First-principles data

substitutional Zr at a site 3.6 Å below the Cu(100) surface was studied in rev-vdW-DF2, where its Zr z-coordinate relative to the top atoms of the clean slab (positive towards vacuum) equals -3.50 Å, its displacement Δr of Zr from its nominal lattice site equals 0.06 Å, its distance between Zr and the closest Cu atom equals 2.61 Å, its q_Bader(Zr) equals 1.35 e and its maximum displacement of the host atoms equals 0.20 Å.